{"compound": "tolovkite (IrSSb)", "space_group": "P2₁3", "system": "(001) surface, 9.0 Å film", "method": "HSE06 hybrid DFT", "surface energy [J/m2]": 1.3}
{"compound": "(001) Ag₂O₄P surface", "space_group": "Fddd", "system": "11.8 Å film", "method": "HSEsol", "remark": "doubtful: it includes the strain energy of another functional's geometry", "surface energy [J/m2]": 0.8}
{"compound": "Nb-W compound Nb₂W", "space_group": "I4/mmm", "system": "(001) surface, 14.6 Å film", "method": "DFT (PBEsol)", "surface energy [J/m2]": 2.8}
{"compound": "Mg2Zr2Ti", "space_group": "I4/mmm", "system": "(110) surface, 4.3 Å film", "method": "r²SCAN+D3(BJ)-ATM", "surface energy [J/m2]": 1.5}